At the optB88-vdW level, monoclinic In$_5$NAsP$_2$Sb in Pm, No. 6 (remark: doubtful: it includes the strain energy of another functional's geometry) shows an energy of mixing from In5NAs3Sb and In5NP3Sb in the R3m structure of 2.162 meV/atom.